ordered Ga0.75Al0.25N [R3m, #160]
functional: r2SCAN
formation energy: -0.88 eV/atom